compound, symmetry, method, R(450 nm) [%], R(550 nm) [%], R(633 nm) [%], R(650 nm) [%]
trigonal Ca3Au2Zn2P4, "P-3m1, no. 164", r²SCAN, 41, 43, 37, 36